ordered K0.2Na0.8I (Immm) by r2SCAN+rVV10 → effective electron mass in the a direction 0.30 m_0, electron effective mass along c 0.30 m_0, m_e*[010] 0.31 m_0
Rb2PtSe2 (Immm) by r2SCAN+rVV10 → effective electron mass in the a direction 0.36 m_0, m_e*[010] 0.59 m_0, electron effective mass along c 8.4 m_0
Nb2OF8 (P2/c) by r2SCAN+rVV10 → electron effective mass at 5° from the a axis 6.9 m_0, electron effective mass at 5° from the normal to the ab plane 40 m_0
CsCaVS4 (P21/m) by r2SCAN+rVV10 → m_e*[010] 1.0 m_0, effective electron mass in the a direction 2.4 m_0, effective mass of electrons along the ab-plane normal 11 m_0
Na3AcSb2Se6 (C2/m) by r2SCAN+rVV10 → m_e*[010] 0.46 m_0, electron effective mass at 9° from the normal to the bc plane 0.61 m_0, effective mass m_n* for electrons 9° away from the c axis 2.9 m_0
IrSF (R3m) by r2SCAN+rVV10 → in-plane electron effective mass m*_ab 2.7 m_0, electron effective mass along c 1.6 m_0
C15H13IN2OS (P-1) by r2SCAN+rVV10 → electron effective mass at 13° from the a axis 2.8 m_0, effective mass m_n* for electrons 14° away from the c axis 5.6 m_0, electron effective mass at 8° from the normal to the ac plane 22 m_0
NaNpO3 (Cc) by r2SCAN → electron effective mass at 2° from the normal to the bc plane 2.4 m_0, effective mass m_n* for electrons 2° away from the c axis 5.3 m_0, m_e*[010] 5.7 m_0